First-principles data

Within HSE12, the (100) Zn₆S₅Se surface (C2, no. 5) (5.7 Å film) is found to have a computed lowest direct band-gap energy E_dir of 3.695 eV.

NaLiCa₂In₂F₁₂ (P3, no. 143) was studied in SevenNet-l3i5 (machine-learned potential), where its second-order elastic constant C11 equals 93.03 GPa, its second-order elastic constant C12 equals 91.48 GPa, its second-order elastic constant C13 equals 55.79 GPa, its second-order elastic constant C33 equals 105.7 GPa, its second-order elastic constant C44 equals 30.03 GPa and its highest Γ-point phonon frequency of the simulation cell equals 421.6 cm⁻¹.

Within r²SCAN+D3(BJ), a free-standing 2D crystal of HfZrSe₂Te₂ (Pm, no. 6) (4 layers) is found to have a cleavage energy E_cl of 0.36 J/m².

The (010) surface of NaAuSe2 (P21/c) (16.7 Å film) was studied in HISS, where its computed lowest direct band-gap energy E_dir equals 1.020 eV.

A free-standing 2D crystal of Bi₂PoSe₂ (R3m, no. 160) (3 layers) was studied in vdW-DF-C09 (remark: doubtful), where its conduction band minimum below the vacuum level equals 6.06 eV.

Ta₃Pt₄ (I4/mmm, no. 139) was studied in WC (remark: doubtful: it includes the strain energy of another functional's geometry), where its formation energy equals -0.67 eV atom⁻¹.

A neutral vacancy on the Sb sublattice in GaGe₂Sb (I4̄2d, no. 122) (32-atom cell) was studied in mBEEF, where its D(E) averaged from about 0.4 eV below to about 0.4 eV above E_F equals 0.183 states/eV per atom.

Within BLYP, a neutral C self-interstitial in Ti₂Nb₃CN₄ (P6̄m2, no. 187) (40-atom cell) is found to have a D(E) averaged from about 0.4 eV below to about 0.4 eV above E_F of 0.424 states/eV per atom.

Within DFT-HSE06, the (112̄0) In₂Ga₂P₃As surface (P3m1, no. 156) (8.0 Å film) is found to have a surface formation energy of 0.51 J/m².

A neutral Cu vacancy (site 2 of 3) in La4Cu3Bi8 (P-4m2) (30-atom cell, from the pure elements) was studied in PET-OMAD-S (machine-learned potential), where its formation energy E_f equals -0.03 eV.

Within DFT-PBEsol, La₆Sn₃O₂ (I4/mmm, no. 139) is found to have a formation energy of -1.55 eV atom⁻¹.

A neutral vacancy on the S sublattice (next to 3 Zr) in a sheet of Zr₃TiS₈ (36-atom cell) was studied in HISS (remark: doubtful), where its ionization potential (IP) equals 6.76 eV.

Within HSE12, a Te-on-Se substitution in a sheet of Th₂S₂SeH₂ (1 in 4) is found to have an ionization potential (IP) of 7.98 eV.

Within DFT (LDA), the (10-11) surface of Sc2C (R-3m) (14.1 Å film) (remark: doubtful: it includes the strain energy of another functional's geometry) is found to have a surface formation energy of 1.69 J/m².

Zr substituting for La in La3HfSb5 (P63/mcm) (1 in 12) was studied in DFT-r2SCAN, where its substitution energy E_sub equals 2.32 eV.

Within DFT-HSE06, the (100) CeRh₂Ge₂ surface (I4/mmm, no. 139) (6.2 Å film) (remark: doubtful) is found to have a work function of 3.91 eV.